Computed values

| compound | space group | system | theory | remark | result |
|---|---|---|---|---|---|
| NH2NH adsorbed on Mo(321) precovered with 1.8 acac per nm² | - | 1.67 nm² cell, acac: acetylacetonate | RPBE//rev-vdW-DF2 | the same calculation in rev-vdW-DF2 missed its lab check on clean surfaces; the layer has a lower arrangement that the search missed; the clean surface's cell may differ in width | coverage-induced change in adsorption energy from the clean surface (positive if weaker) 0.34 eV |
| Ni | Fm3̄m, no. 225 | shear plane (111), shear direction [1̄1̄2], remaining stresses zero | PBEsol | past the first instability in PBEsol | relative volume change at 17.5% shear strain 1.4 %; relative volume change at 21% shear strain 2.0 %; relative volume change at 24.5% shear strain 2.6 %; relative volume change at 28% shear strain 3.2 %; relative volume change at 31.5% shear strain 3.9 % |